DFT results

hexagonal In3Ni (P6_3/mmc, #194); PET-OMat-S (machine-learned potential) (remark: doubtful: it relaxed to a cell whose proportions differ from the given one's by over 8%); volume per atom: 24.3 A^3/atom